Simulation summary

Q: What does PET-OMAD-S (machine-learned potential) give for orthorhombic SrYAgSe3 (space group Cmcm, No. 63)?
A: The bulk modulus B is 47 GPa.

Q: What does GGA-PBEsol give for AgSc4Zr (space group P4/mmm)?
A: The bulk modulus B is 68 GPa.

Q: What does HSE06 give for trigonal TiRu2CN2 (space group P-3m1, No. 164)?
A: The bulk modulus B is 265 GPa.

Q: What does Stillinger-Weber (force field) give for trigonal Cd2ZnS2Te (space group P3m1, No. 156)?
A: The bulk modulus B is 68 GPa.

Q: What does GGA-PBEsol give for Ca2In4S5O3 (space group Cm)?
A: The bulk modulus B is 76 GPa.

Task: estimate the rVV10 result for TaMo3Se7Te (space group P3m1).
Answer: bulk modulus B 48 GPa

Task: estimate the BEEF-vdW result for hexagonal SrCu2 (space group P6/mmm, No. 191).
Answer: bulk modulus B 40 GPa

Task: estimate the rVV10 result for tetragonal In2GeF4 (space group I4/mmm, No. 139).
Answer: bulk modulus B 31 GPa

Task: estimate the MACE-MPA-0 (machine-learned potential) result for tetragonal Ti4LiAg (space group P4/mmm, No. 123).
Answer: bulk modulus B 68 GPa

Q: What does PET-MAD-S 1.6 (machine-learned potential) give for rhombohedral In3Ga4P4As3 (space group R3m, No. 160)?
A: The bulk modulus B is 66 GPa.

Task: estimate the GGA-PBEsol result for KRb3Ag2Sb2 (space group Pm).
Answer: bulk modulus B 18 GPa

Q: What does PET-OMat-S (machine-learned potential) give for orthorhombic Mn3Fe2RuNi3Ga3 (space group Imm2, No. 44)?
A: The bulk modulus B is 184 GPa.